| Formula | Case | Theory | Remark | Quadrupole coupling C_Q of ¹¹⁵In [MHz] | Field-gradient asymmetry η |
|---|---|---|---|---|---|
| amorphous InGaZnO4 of low density (5.24 g/cm³) | In atom (bonded to 5 O; 2.66 Å from the defect) at interstitial H (charge +1; as a hydroxyl; nearest metals Ga at 2.5 Å, Ga at 2.6 Å, Zn at 2.6 Å, In at 2.7 Å and Ga at 2.9 Å) | r2SCAN meta-GGA | such values missed their lab check, which had only other elements; a learned potential made the glass; the sign means little, as η is near 1 | 247 | 0.98 |